DFT results

1. Si vacancy on Ni/Si-terminated fluorite NiSi2(110), ideal bulk termination: PBEsol + transition-state theory with r2SCAN vibrations (remark: the same calculation in r2SCAN missed its lab check on pure metals' adatoms; which defect holds an off-stoichiometry is unsure; this ideal face wouldn't be stable in equilibrium) log₁₀ δD (surface mass transport, cm³/s, 100 °C, along [1̄10], stoichiometric) -38.3, log₁₀ δD (surface mass transport, cm³/s, 300 °C, along [1̄10], stoichiometric) -28.0, log₁₀ δD (surface mass transport, cm³/s, 400 °C, along [1̄10], stoichiometric) -25.1